DFT results

| crystal | space group | system | functional | remark | result |
|---|---|---|---|---|---|
| Zr<sub>4</sub>RhCu | Cmmm | on the lattice of Ti4RhCu | HSE06 hybrid DFT | - | mean density of states in a window of roughly ±0.2 eV centred on E<sub>F</sub> 0.311 states/eV per atom |
| MgTl<sub>2</sub>SiTe<sub>4</sub> | I-42m | +3% uniaxial strain along [100], other dimensions held | DFT (PBEsol) | - | ΔE vs. the undeformed cell 2.971 meV atom⁻¹; uniaxial stress σ (positive in tension) 1.007 GPa |
| InB<sub>4</sub>PSb<sub>2</sub>As<sub>2</sub> | P1 | - | EV93 | doubtful | electron effective mass m* 0.36 m₀ |
| RuPdAs | F-43m | - | SOGGA | - | lowest optical phonon frequency at Γ (imaginary shown as negative) 217.2 cm-1 |
| MnRh<sub>2</sub>Ga | Fm-3m | +0.75% uniaxial strain along [001] | DFT (PBEsol) | without LO-TO splitting | highest Γ-point phonon frequency 241 cm-1 |
| Mg3ZnGe2O8 | R-3m | - | DD-RSH-CAM+SOC | - | computed E<sub>g</sub> 6.54 eV |
| YAgSSe | R-3m | - | PET-MAD-S 1.6 (machine-learned potential) | - | formation energy per atom -1.48 eV/atom |
| K3ClBr2 | P-3m1 | at 1 GPa | r2SCAN meta-GGA | - | volume 32.6 Å^3/atom |